DFT results

[r²SCAN+rVV10] YBiTe3 [R-3m]: density = 6.46 g/cm³, formation energy with respect to competing phases = 41 meV atom⁻¹, cohesive energy = 3.82 eV atom⁻¹ [lab value: YBiTe3 (Bi2Te2S type, R-3m): density 6.78 g/cm³ (directly measured density)]
[DFT-r2SCAN] SrMgSb2 [Imm2]: density = 4.86 g/cm³, formation energy with respect to competing phases = 25 meV atom⁻¹, cohesive energy = 3.02 eV atom⁻¹, D(E_F) = 0.047 per eV per atom